When Zn2MgO3 (Cm, No. 8) is calculated with DFT (PBE), the cell length a is 10.85 angstrom, the b-axis lattice constant is 3.276 angstrom and the length of lattice vector c is 9.193 angstrom.
When the (11-20) face of InAlAsBi (R3m, No. 160) (15.6 Å film) is calculated with DFT (r2SCAN), the VBM depth below vacuum is 4.7 eV.